DFT results

monoclinic Mg2V3O8(100) surface (C2/m, no. 12), film 4.9 angstroms in thickness / HSE / magnetic moment 0.23 μ_B/atom